First-principles data

| crystal | space group | case | theory | remark | result |
|---|---|---|---|---|---|
| ordered Hf<sub>0.5</sub>Ti<sub>0.5</sub>O<sub>2</sub> | P-42<sub>1</sub>m | (001)-plane biaxial strain: +1.6%, cell clamped out of plane | PET-MAD-S 1.6 (machine-learned potential) | - | strain energy 7.924 meV atom⁻¹; ⟨σ<sub>∥</sub>⟩ (tension positive) 6.618 GPa |
| Bi<sub>2</sub>AuAgSr<sub>2</sub> | P-4m2 | under uniaxial strain of -1% in the [100] direction | HSE06 | - | strain energy 0.455 meV atom⁻¹; uniaxial stress (+ tensile, − compressive) -0.486 GPa |
| AgLa<sub>4</sub>S<sub>7</sub> | C2/m | biaxially strained by -1.2% in the (010) plane | r2SCAN | - | strain energy 2.463 meV atom⁻¹; ⟨σ<sub>∥</sub>⟩ (tension positive) -1.260 GPa |
| BaSiO<sub>3</sub> | P2<sub>1</sub>2<sub>1</sub>2<sub>1</sub> | biaxially strained by -3.6% in the (100) plane | r2SCAN | doubtful | strain energy 16.30 meV atom⁻¹ |
| Ge<sub>6</sub>Si<sub>5</sub>C<sub>3</sub> | Cm | under uniaxial strain of -1% in the [001] direction | SevenNet-0 (machine-learned potential) | doubtful: it relaxed to a cell whose proportions differ from the given one's by over 8% | strain energy 0.399 meV atom⁻¹; uniaxial stress (+ tensile, − compressive) -0.774 GPa |
| Ni3In | P63/mmc | -2.4% uniaxial strain along [0001], other dimensions held | PET-OMat-S (machine-learned potential) | - | strain energy 6.767 meV atom⁻¹; uniaxial stress (+ tensile, − compressive) -7.116 GPa |
| Ga<sub>2</sub>AuAgSe<sub>4</sub> | I-4 | under uniaxial strain of +0.75% in the [100] direction | SevenNet-l3i5 (machine-learned potential) | - | strain energy 0.115 meV atom⁻¹; uniaxial stress (+ tensile, − compressive) 0.212 GPa |
| SnTiMg<sub>4</sub>O<sub>8</sub> | P-1 | biaxially strained by -0.5% in the (001) plane | r2SCAN | - | strain energy 0.628 meV atom⁻¹; ⟨σ<sub>∥</sub>⟩ (tension positive) -1.402 GPa |
| CsAs<sub>4</sub>N<sub>3</sub>O<sub>6</sub> | P6/mmm | sheared by +1.8% between the [1-100] and [11-20] axes | PET-OMat-S (machine-learned potential) | - | strain energy 0.624 meV atom⁻¹; tangential stress 0.573 GPa |
| Sn | Cmcm | biaxially strained by +3% in the (001) plane | GFN1-xTB (tight binding) | - | strain energy 15.38 meV atom⁻¹; ⟨σ<sub>∥</sub>⟩ (tension positive) 2.152 GPa |
| ordered CuGa<sub>0.5</sub>Al<sub>0.5</sub>O<sub>2</sub> | P-3m1 | (0001)-plane biaxial strain: +1.6%, cell clamped out of plane | r2SCAN | - | strain energy 5.607 meV atom⁻¹; ⟨σ<sub>∥</sub>⟩ (tension positive) 5.587 GPa |
| Au<sub>5</sub>Mo | P2/m | biaxially strained by +0.8% in the (001) plane | SevenNet-l3i5 (machine-learned potential) | - | strain energy 0.278 meV atom⁻¹; ⟨σ<sub>∥</sub>⟩ (tension positive) 0.272 GPa |